First-principles data

- post-reaction complex for the gas-phase ligand metathesis RhHCl<sub>2</sub> + AlH<sub>3</sub> → RhH<sub>2</sub>Cl + AlH<sub>2</sub>Cl, triplet: ωB97X-D3(BJ) r(Rh–Cl) of the scissile bond 3.66 Å, Mayer bond order (MBO) of the Rh–Cl bond cleaved during the reaction 0.03, r(Al–H) of the scissile bond 1.88 Å, Mayer bond order (MBO) of the Al–H bond cleaved during the reaction 0.28, rhodium–hydrogen distance for the bond that the reaction forms 1.65 Å, MBO of the Rh–H bond that forms in the reaction 0.55
- gas-phase reaction RhCl(CO)<sub>2</sub> + HBr → RhBr(CO)<sub>2</sub> + HCl: ωB97X-D3(BJ) d(Rh-Cl) for the reacting bond of reactant 1 2.24 Å, Mayer bond index for the Rh-Cl bond that reacts in the first reactant 0.84, Hirshfeld partial charge on the Rh atom of the first reactant 0.27 e, H–Br interatomic distance for the bond undergoing reaction in the second reactant 1.42 Å, Mayer bond order in reactant 2 of the H–Br bond involved in the reaction 0.99
- the gas-phase protolysis RhCl3 + H2O2 → Rh(OOH)Cl2 + HCl: ωB97X-D3(BJ) (remark: a ground state's spin is unsure) d(Rh-Cl) for the reacting bond of reactant 1 2.16 Å, Mayer bond index for the Rh-Cl bond that reacts in the first reactant 1.09, Hirshfeld partial charge on the Rh atom of the first reactant 0.47 e